Calculated properties

## cubic Ca2PdAu [Fm-3m]
r2SCAN meta-GGA results
partial DOS of Ca 3d states at E_F per eV and Ca atom: 0.55
partial DOS of Pd 4d states at E_F per eV and Pd atom: 0.085
partial DOS of Au 5d states at E_F per eV and Au atom: 0.034

## hexagonal Zr2PdGa3 [P63/mmc]
r2SCAN meta-GGA results
partial DOS of Zr 4d states at E_F per eV and Zr atom: 0.80
partial DOS of Pd 4d states at E_F per eV and Pd atom: 0.27
partial DOS of Ga 4s states at E_F per eV and Ga atom: 0.023
partial DOS of Ga 4p states at E_F per eV and Ga atom: 0.15

## orthorhombic Lu4Zn5Ge6 [Cmc21]
r2SCAN meta-GGA results
partial DOS of Lu 5d states at E_F per eV and Lu atom: 0.099
partial DOS of Lu 4f states at E_F per eV and Lu atom: 0.001
partial DOS of Zn 3d states at E_F per eV and Zn atom: 0.004
partial DOS of Ge 4s states at E_F per eV and Ge atom: 0.007
partial DOS of Ge 4p states at E_F per eV and Ge atom: 0.076

## orthorhombic TmCoGe [Pnma]
r2SCAN meta-GGA results
partial DOS of Tm 5d states at E_F per eV and Tm atom: 0.32
partial DOS of Co 3d states at E_F per eV and Co atom: 0.54
partial DOS of Ge 4s states at E_F per eV and Ge atom: 0.014
partial DOS of Ge 4p states at E_F per eV and Ge atom: 0.20